{"compound": "RhYBC", "space_group": "P4/nmm", "system": "Si-for-C substitution (Si_C), 1 out of 8", "method": "HSE06", "remark": "doubtful", "substitution energy [eV]": -0.58}
{"compound": "Ga2Sc5Te", "space_group": "Fmmm", "system": "Al-for-Ga substitution (Al_Ga), 1 out of 8", "method": "TM", "remark": "doubtful: it includes the strain energy of another functional's geometry", "substitution energy [eV]": 0.70}
{"compound": "V3B2", "space_group": "P4/mbm", "system": "In-for-vanadium substitution (In_V) (6-fold site), 1 out of 18", "method": "r2SCAN", "substitution energy [eV]": 5.07}
{"compound": "purple plague (AuAl2)", "system": "Sb-for-Al substitution (Sb_Al), 1 out of 16", "method": "SCAN", "remark": "doubtful: it includes the strain energy of another functional's geometry", "substitution energy [eV]": 1.47}
{"compound": "A15 AuTi3", "system": "Zn-for-Ti substitution (Zn_Ti), 1 out of 24", "method": "MS1", "remark": "doubtful: it includes the strain energy of another functional's geometry", "substitution energy [eV]": 0.87}
{"compound": "Ga6PSb5", "space_group": "Pmm2", "system": "Al substituting for Ga (site 3 of 4), 1 in 24", "method": "r2SCAN+SOC", "remark": "doubtful: it includes the strain energy of another functional's geometry", "substitution energy [eV]": -0.04}
{"compound": "AuPdZr2", "space_group": "P4/mmm", "system": "Hg-for-Au substitution (Hg_Au), 1 out of 8", "method": "SCAN+rVV10", "remark": "doubtful: it includes the strain energy of another functional's geometry", "substitution energy [eV]": 0.82}
{"compound": "PdWNb6", "space_group": "I4/mmm", "system": "Ti-for-Nb substitution (Ti_Nb) (next to 12 Nb, 1 Pd and 1 W), 1 out of 24", "method": "PBEsol", "substitution energy [eV]": -0.08}
{"compound": "Sn2Pt2S5Se3", "space_group": "Pm", "system": "P substituting for S (site 2 of 5), 1 in 10", "method": "rVV10", "substitution energy [eV]": 1.45}
{"compound": "GaCu8Y3", "space_group": "Cm", "system": "Ag-for-Cu substitution (Ag_Cu) (site 2 of 4), 1 out of 24", "method": "PET-OMat-S (machine-learned potential)", "substitution energy [eV]": 0.18}
{"compound": "MgCd2SSe2", "space_group": "Imm2", "system": "Bi substituting for Se, 1 in 10", "method": "SevenNet-l3i5 (machine-learned potential)", "substitution energy [eV]": 2.36}
{"compound": "GaPt2Sc2", "space_group": "Immm", "system": "Ge-for-Ga substitution (Ge_Ga), 1 out of 6", "method": "PBEsol", "substitution energy [eV]": 0.17}
{"compound": "TaFe2Al", "space_group": "P4/mmm", "system": "Si substituting for Al, 1 in 8", "method": "HSE06", "remark": "doubtful: it includes the strain energy of another functional's geometry", "substitution energy [eV]": 0.77}
{"compound": "L21 SnNiRh2", "system": "Cu-for-Ni substitution (Cu_Ni), 1 out of 8", "method": "PBEsol", "substitution energy [eV]": -0.40}
{"compound": "AlInAg6", "space_group": "P4/mmm", "system": "Pb-for-Ag substitution (Pb_Ag) (next to 8 Ag, 2 Al and 2 In), 1 out of 24", "method": "PBEsol", "substitution energy [eV]": 0.90}
{"compound": "Al3Ga4Sb7", "space_group": "P1", "system": "Si-for-Al substitution (Si_Al) (site 1 of 2), 1 out of 6", "method": "mBEEF", "remark": "doubtful: it includes the strain energy of another functional's geometry", "substitution energy [eV]": 1.78}
{"compound": "Al4CdAs4S", "space_group": "R3m", "system": "Ge-for-Al substitution (Ge_Al) (site 3 of 4), 1 out of 16", "method": "MS-B86bl", "remark": "doubtful: it includes the strain energy of another functional's geometry", "substitution energy [eV]": 1.77}
{"compound": "AlZnCuY3Mg3", "space_group": "P-6", "system": "La-for-Y substitution (La_Y), 1 out of 9", "method": "PET-MAD-S 1.6 (machine-learned potential)", "substitution energy [eV]": 0.05}
{"compound": "Sn6AgAu2Pd3", "space_group": "C2/m", "system": "Ga-for-Sn substitution (Ga_Sn) (next to 2 Ag, 1 Au and 3 Pd), 1 out of 18", "method": "MS-B86bl", "remark": "doubtful: it includes the strain energy of another functional's geometry", "substitution energy [eV]": 0.13}
{"compound": "Pd2In", "space_group": "Pnma", "system": "Ni substituting for Pd (site 1 of 2), 1 in 16", "method": "r2SCAN+rVV10", "substitution energy [eV]": 0.99}
{"compound": "moncheite (platinum ditelluride)", "system": "Co-for-Pt substitution (Co_Pt), 1 out of 9", "method": "PBEsol", "remark": "doubtful: it relaxed to a cell whose proportions differ from the given one's by over 8%", "substitution energy [eV]": 0.43}
{"compound": "In3Ga2P4As", "space_group": "Cm", "system": "Hg substituting for Ga (site 2 of 2), 1 in 6", "method": "HSE06", "remark": "doubtful: it includes the strain energy of another functional's geometry", "substitution energy [eV]": 2.08}
{"compound": "ZrB2 (zirconium diboride)", "space_group": "P-3m1", "system": "Mo-for-Zr substitution (Mo_Zr), 1 out of 18", "method": "SOGGA", "substitution energy [eV]": 2.38}
{"compound": "GaMgBa", "space_group": "P4/nmm", "system": "Ca-for-Mg substitution (Ca_Mg), 1 out of 8", "method": "vdW-DF", "remark": "doubtful: it includes the strain energy of another functional's geometry", "substitution energy [eV]": 0.11}
{"compound": "In4PAsSb2", "space_group": "P3m1", "system": "Se substituting for As, 1 in 4", "method": "r2SCAN", "substitution energy [eV]": -0.03}
{"compound": "beta-strontium orthosilicate", "space_group": "P21/c", "system": "Rb-for-Sr substitution (Rb_Sr) (8-fold site), 1 out of 8", "method": "SCAN+rVV10", "remark": "doubtful: it includes the strain energy of another functional's geometry", "substitution energy [eV]": 5.58}
{"compound": "InPd4Sr2As3", "space_group": "C222", "system": "Co-for-Pd substitution (Co_Pd) (site 1 of 3), 1 out of 12", "method": "PET-OMat-S (machine-learned potential)", "substitution energy [eV]": 0.64}
{"compound": "Li4TeO5", "space_group": "P-1", "system": "Mg-for-Li substitution (Mg_Li) (site 2 of 5), 1 out of 16", "method": "BLYP", "remark": "doubtful: it includes the strain energy of another functional's geometry", "substitution energy [eV]": -0.59}
{"compound": "Al2GaCu3Se6", "space_group": "C2", "system": "S-for-Se substitution (S_Se) (site 4 of 6), 1 out of 12", "method": "HSE06", "remark": "doubtful: it includes the strain energy of another functional's geometry", "substitution energy [eV]": -0.23}
{"compound": "SnGe2Si9", "space_group": "Cm", "system": "Bi-for-Sn substitution (Bi_Sn), 1 out of 4", "method": "WC", "remark": "doubtful: it includes the strain energy of another functional's geometry", "substitution energy [eV]": 1.04}
{"compound": "PdRuLaSi2", "space_group": "I-4m2", "system": "Zr-for-La substitution (Zr_La), 1 out of 9", "method": "HSE06", "substitution energy [eV]": 0.80}
{"compound": "RhV7", "space_group": "Im-3m", "system": "Ru-for-Rh substitution (Ru_Rh), 1 out of 4", "method": "PBEsol", "substitution energy [eV]": 0.09}